Computed values

With HSE06, with a whole hole, we obtain for YAP (yttrium orthoaluminate) (element: O, hole: whole) an energy of the first inflection in the oxygen K-edge XANES calculated with HSE06 of 533.5 eV, an energy of the first absorption maximum at the oxygen K edge calculated with HSE06 of 535.87 eV, a HSE06 absorption cross section at the first O K-edge peak of 1.018 Mb and an energy of the strongest O K-edge peak (HSE06) of 541.7 eV.